With r2SCAN+rVV10, we obtain for a neutral Sc interstitial in Br₂ClSc₂ [C2/m, #12] (cell size N_atoms = 30) a net spin magnetization integrated over the cell of 0.963 Bohr magnetons and a maximum local spin moment of 0.069 Bohr magnetons.

With r2SCAN, we obtain for a (100) film of MnCo4Ni4 (about 11 Å thick (on the ordered crystal's own axes), with Pd for the outermost Ni) a near-Fermi-level density of states (DOS, window half-width ≈ 0.2 eV) of 0.847 states/eV per atom, a degree of spin polarisation around EF of -72.71 % and a maximum local spin moment of 3.862 Bohr magnetons.

With r2SCAN+D3(BJ), we obtain for a neutral Ti interstitial in S₆Se₂Sn₃Ti [P3̄m1, #164] (36-atom cell, μi = μi(pure element)) (remark: doubtful: it includes the strain energy of another functional's geometry) a formation energy E_f of -1.40 eV.

With AM05, we obtain for neutral antisite Mo on the Se sublattice (next to 2 Mo and 1 W) in a sheet of Mo₂Se₆W (cell size N_atoms = 27) (remark: doubtful) a theoretical maximum gap around the Fermi energy of 0.473 eV.